Computed values

crystal & space group & system & functional & remark & result \\
\hline
Ta2Rh2In & - & (001) film, about 8 Å thick (on the ordered crystal's own axes) & r²SCAN & - & electronic DOS in a window of about ±0.2 eV centered on the Fermi energy 1.047 states/eV per atom \\
TiPd2Zn & I4/mmm & Nb-on-Ti substitution (Nb_Ti), 1-in-8 replacement & optPBE-vdW & doubtful: the average over energy may be far from the value at the Fermi level itself, and can even change the other way & electronic DOS in a window of about ±0.4 eV centered on the Fermi energy 0.783 states/eV per atom \\
Ru2Ir3Zn & P4/mmm & Mn substituting for Ru, 25% Mn & r²SCAN & - & electronic DOS in a window of about ±0.4 eV centered on the Fermi energy 0.769 states/eV per atom; spin polarization near EF 16.70 %; net magnetic moment of the simulation cell (spin only) 2.03 Bohr magnetons; largest local magnetic moment (spin contribution) 3.337 Bohr magnetons \\
InGa5P6 & P-4m2 & neutral Cu interstitial (Cu_i), 24 atoms per supercell, pure elements as reference & PET-OMat-S (machine-learned potential) & - & ΔEf 1.53 eV \\
Nb14MoRh & P4/mmm & - & r²SCAN & - & cell parameter a 6.528 Å; cell parameter along the c axis 6.558 Å \\
Cd2Hg3S2Se3 & Cm & - & PET-MAD-S 1.6 (machine-learned potential) & - & volume per atom 27.9 Å3/atom \\
VMoSi & P-62m & (10-10) surface, 23.0 Å film & PBEsol & - & workfunction 4.66 eV \\
CaMnF6 & Fm-3m & Fe-on-Mn substitution (Fe_Mn), 1-in-4 replacement & PBEsol & - & substitution energy 2.47 eV \\